| Crystal | Symmetry | System | Functional | Result |
|---|---|---|---|---|
| Pt2Rh2CuAl3 | Pmmm | 1 + 1 superlattice | LDA | density of states within about 0.4 eV of the Fermi energy 0.282 states/eV per atom |
| CrB-type YGe | Cmcm | - | r2SCAN+SOC | density of states within about 0.4 eV of the Fermi energy 0.466 states/eV per atom |
| ZrPdGa | P6_3/mmc | - | PBEsol | density of states within about 0.4 eV of the Fermi energy 0.537 states/eV per atom; G_VRH 55.47 GPa; aggregate Young's modulus Y (VRH) 147.6 GPa; single-crystal elastic constant C11 272.0 GPa; single-crystal elastic constant C12 111.5 GPa; single-crystal elastic constant C13 102.0 GPa |
| ZrIr2Sn | Cmcm | - | MGGAC | density of states within about 0.4 eV of the Fermi energy 0.379 states/eV per atom |
| tetragonal diplatinum silicide | - | - | rMGGAC | density of states within about 0.4 eV of the Fermi energy 0.260 states/eV per atom |
| Ta4W2TiAl | P4/mmm | 2/2 SL | PBEsol | density of states within about 0.4 eV of the Fermi energy 0.945 states/eV per atom |
| ZrTiTa2Co2 | Cmmm | 1 + 1 superlattice | LDA | density of states within about 0.4 eV of the Fermi energy 1.125 states/eV per atom |
| Sr4RhAu | P4/mmm | 1/1 SL | WC | density of states within about 0.4 eV of the Fermi energy 0.441 states/eV per atom |
| Ir2Si | Pnma | - | optB86b-vdW | density of states within about 0.4 eV of the Fermi energy 0.499 states/eV per atom |
| Co2CuAl3 | Cmmm | - | r²SCAN | density of states within about 0.4 eV of the Fermi energy 0.501 states/eV per atom |
| TaW2 | Fd-3m | - | MS2 | density of states within about 0.4 eV of the Fermi energy 0.900 states/eV per atom |
| ZnSbP | R3m | - | LDA | density of states within about 0.4 eV of the Fermi energy 0.318 states/eV per atom |